Simulation summary

Zn5CdSnO8 (space group Immm, orthorhombic) by HSEsol -> calculated band gap 2.03 eV
In2Al3P2As3 (space group Cm, monoclinic), tin incorporated on the aluminum sublattice (Sn_Al) (next to 1 As and 3 P), 1 in 15 by DFT (r2SCAN) -> substitution energy 2.13 eV
Ca2Ir2RuAu (space group C2/m) by DFT (PBEsol) (remark: doubtful: the cell and its end members may not have kept one structure) -> energy of mixing from CaIrAu and CaIrRu in the Imma structure -5.110 meV/atom
Ta4CdRh11 (space group P4/mmm, tetragonal), middle pair by DFT (PBEsol) -> density of states within about 0.4 eV of the Fermi level 0.591 states/eV per atom